- Nb2MnFe3 in P63/mmc: r²SCAN shear modulus μ 91 GPa, Young's modulus (Y) 230 GPa
- Pt2MnAl in I4/mmm: r²SCAN total magnetic moment per atom 0.00 μ_B/atom
- Ba4Ta2O9 in P321, temperature: 300: Boltzmann equation in PET-MAD, on a structure that the potential relaxed and DFT didn't directionally averaged lattice contribution to the thermal conductivity at 300 K (MLFF + BTE) 0.94 W/mK, maximum directional lattice thermal conductivity κ_lat at T = 300 K (BTE with MLIP force constants) 0.99 W/mK, min. principal κL (300 K, BTE, MLIP) 0.91 W/mK, κL anisotropy (max/min) at 300 K from the phonon BTE with an ML potential 1.08, mean phonon thermal conductivity κph at 300 K for isotopically pure material (Boltzmann transport, machine-learned force field) 0.94 W/mK, average phonon broadening relative to mode frequency at 300 K from the BTE with a machine-learning force field 4.70 %
- iron germanide (FeGe) in C2/m, (010) face: r²SCAN surface energy 1.29 J/m^2